Calculated properties

Formula, Space group, System, Theory, Remark, ω_max(Γ) [cm-1]
TiSi2-type titanium digermanide, -, "-1.5% uniaxial strain along [001], other dimensions held", DFT (PBEsol), without LO-TO splitting, 338
RuCo3Al4, "P4/mmm, #123", -, r2SCAN meta-GGA, without LO-TO splitting, 430
Zr2N2Se, P63/mmc, at 4 GPa, r2SCAN meta-GGA, without LO-TO splitting, 655
MgLaGe2, "P4/mmm, #123", on the lattice of MgLaSn2, r2SCAN meta-GGA, without LO-TO splitting, 173